Computed values

PBEsol on HSE06 geometries gives a magnesium–hydrogen defect pair (Mg_Si–H_i) in 4H-carborundum (4H polytype, charge +1, spin 1, on the quasi-cubic site of Si, about Cs symmetry, nucleus: C with 3 Si at 1.85 to 1.86 Å and 1 Mg at 2.16 Å, 3.39 Å from the atom with the most spin) a ¹³C isotropic hyperfine parameter a_iso of 10.5 MHz, a ¹³C anisotropic hyperfine parameter b (A∥ = a + 2b) of 11.1 MHz and a local spin population from Voronoi analysis of 0.252 electrons.